Simulation summary

A neutral Nb-on-Hf antisite defect (site 3 of 3) in C7 Hf3 Nb3 Ti1 (space group Cm, No. 8) (relative to the pure elements, supercell of 42 atoms) was studied in optB86b-vdW (remark: doubtful: it includes the strain energy of another functional's geometry), where its formation energy equals 0.95 eV.
A neutral Pt-on-Fe antisite defect (site 2 of 3) in Al4 Fe3 Pt1 (space group P4/mmm, No. 123) (cell size N_atoms = 32) was studied in BLYP (remark: doubtful), where its net spin magnetization integrated over the cell equals 2.19 Bohr magnetons.
The (010) surface of In4AlN5 (space group Cm) (6.9 Å film) was studied in HISS, where its calculated min. direct gap equals 2.179 eV.
Cd substituting for Ag in Ca2Pd2Ag (space group C2/m) (1 in 6) was studied in hybrid DFT (HSE06) (remark: doubtful: it includes the strain energy of another functional's geometry), where its energy of substitution equals -0.37 eV.
Al substituting for Si in Nb4ZnSi (space group P4/mcc) (1 in 4) was studied in hybrid DFT (HSE06), where its energy of substitution equals 1.45 eV.
A neutral Rh-site vacancy in Ga6 La1 Rh1 (space group P4/mmm, No. 123) (cell size N_atoms = 32) was studied in hybrid DFT (HSE06), where its average DOS within approximately ±0.4 eV of the Fermi level equals 0.270 states/eV per atom.
Within SevenNet-l3i5 (machine-learned potential), the O6 Sn1 V2 (112̄0) surface (space group P3̄1m, No. 162) (7.3 Å thick layer) is found to have a γ_surf of 1.01 J m⁻².
Lu2PdPtSi2 (space group Pc) was studied in DFT (r2SCAN), where its average volume per atom equals 19.2 Å^3/atom.
A neutral Ge-on-Hf antisite defect in Ge1 Hf1 Ti1 (space group I4/mmm, No. 139) (cell size N_atoms = 30) was studied in DFT (r2SCAN), where its average outward breathing displacement of the defect's nearest neighbours equals 0.080 Å and its displacement d_max of the most displaced host atom equals 0.108 Å.
Within optPBE-vdW, the Al1 Pt1 Sc1 (001) surface (space group Pnma, No. 62) (11.3 Å thick layer) is found to have an average DOS within approximately ±0.2 eV of the Fermi level of 0.638 states/eV per atom.
Within rVV10, Sn1 Ta2 Te6 (space group C2/m, No. 12) is found to have a B0 of 32 GPa.
the Hf1 Nb1 O8 Ti2 (100) surface (space group Cmmm, No. 65) (9.9 Å thick layer) was studied in HISS, where its workfunction equals 4.86 eV.